Simulation summary

Crystal	Symmetry	Case	Theory	Lattice strain perpendicular to the (0001) planes [%]
In2PAs	R3m	+3% biaxial strain in the (0001) plane	r2SCAN	-1.664
ScGa2AlN4	P3m1	-4.5% biaxial strain in the (0001) plane	r2SCAN	2.841
Ga1 O4 Sc1 Zn1	R3m	-0.75% biaxial strain in the (0001) plane	r2SCAN	0.684
Al2 Ba1 O9 Sr2 Zr1	P-3m1	+0.5% biaxial strain in the (0001) plane	r2SCAN	-0.353
Cd1 Se2 Sn2 Te1	P3m1	-3% biaxial strain in the (0001) plane	r2SCAN	3.905
MgZnSe2	R-3m	-1% biaxial strain in the (0001) plane	PBEsol	0.650
Bi1 Br6 Li2 Na1	R-3	+1.5% biaxial strain in the (0001) plane	r2SCAN	-1.298
Co1 Ni1 Pt2 Si2	R3m	-0.75% biaxial strain in the (0001) plane	r2SCAN	1.140
Pt1 S1 Se3 Zr1	P3m1	+0.75% biaxial strain in the (0001) plane	r²SCAN+D3(BJ)	-0.643
ordered ZrS0.5Se0.5Te	P3m1	-3% biaxial strain in the (0001) plane	r²SCAN+rVV10	1.924
Ba1 Ca2 O6 Se1	R-3	+1% biaxial strain in the (0001) plane	r2SCAN	-0.544
Cr3 Mo1 Nb2	R-3m	+1% biaxial strain in the (0001) plane	r2SCAN	-1.209
As2 Se3	P-3m1	+2.4% biaxial strain in the (0001) plane	HSE06+D3	-1.603
Ge1 In1 Te2	R-3m	+3% biaxial strain in the (0001) plane	PBEsol	-3.786
Sn1 Te1	R-3m	-0.75% biaxial strain in the (0001) plane	r²SCAN+rVV10	0.871
NiAs-type PtSn	-	+1.5% biaxial strain in the (0001) plane	r2SCAN	-0.803
Be1 Cd1 S4 Zn2	R3m	-1.5% biaxial strain in the (0001) plane	r2SCAN	0.895
Mg4SeTe3	R3m	-1.6% biaxial strain in the (0001) plane	r2SCAN	1.227
Ge1 P1 Te3	R-3	-1.5% biaxial strain in the (0001) plane	rVV10	2.136
ordered Ga0.5Al0.5P	R3m	+1.5% biaxial strain in the (0001) plane	r2SCAN	-0.671
ordered Ga0.25Al0.75N	R3m	-1% biaxial strain in the (0001) plane	r2SCAN	0.372
Al2 As2 B1 P1	P3m1	-1% biaxial strain in the (0001) plane	r2SCAN	0.424
C2 In1 K1 O6	R-3	-0.8% biaxial strain in the (0001) plane	r2SCAN	1.160
Ge2Si2C	R3m	+1.2% biaxial strain in the (0001) plane	r2SCAN	-0.436